Calculated properties

With HSE06+D3, we obtain for trigonal Al$_{2}$Ca$_{2}$Te$_{5}$ (P$\bar{3}$m1) (biaxial ε$_{∥}$ = +0.8%, (0001) plane) a calculated E$_{gap}$ of 1.01 eV.

With LDA, we obtain for FeCu3Ni3 (I4mm) an atomic volume of 10.4 Å^3/atom.

Calculations on tetragonal AgHfF$_{6}$ (I4/mmm) with r2SCAN yield a DOS near E$_{F}$ (about ±0.4 eV) of 0.533 states/eV per atom.

Calculations on orthorhombic PtFeTa$_{3}$ (Cmme) with EAM (force field) (remark: without LO-TO splitting) yield a highest optical phonon frequency at Γ of 210 cm^-1.